Crystal	Symmetry	Theory	Result	lab value
ThCr2Si2-type BaZn₂As₂	-	r²SCAN+rVV10	mass per unit volume 6.13 g cm⁻³; formation energy ΔEcp relative to the most competing phases 27 meV/atom; E_coh 3.16 eV atom⁻¹	-
As₂TeSeS	P1	r²SCAN+D4	atomic volume 31.2 Å³/atom	-
cubic Laves phase YFe₂	-	PBE	maximum local magnetic moment 1.95 Bohr magnetons; magnetic polarization J 0.77 T; magnitude of the spin polarization at the Fermi level 1 %; energy change from FM to the most stable non-FM ordering 85 meV per magnetic atom	ordered moment 1.77 μB (MgCu2 type, for Fe), saturation moment per atom 0.97 μB
selenium disulfide	C2	HSE06+D3	calculated Eg^dir 2.86 eV; mass per unit volume 3.23 g cm⁻³; formation energy ΔEcp relative to the most competing phases 48 meV/atom	-
KNi2TeO6	Ama2	r²SCAN+rVV10	net magnetic moment μ 0.00 μ_B/atom	-
ZnGaAl₆	Fm-3m	r2SCAN	net magnetic moment μ 0.00 μ_B/atom	-
LiPbF₃	R3c	PBE	formation energy -2.57 eV atom⁻¹	-
CsAgCl₂	Cccm	r2SCAN	mass per unit volume 4.00 g cm⁻³; formation energy ΔEcp relative to the most competing phases 41 meV/atom	-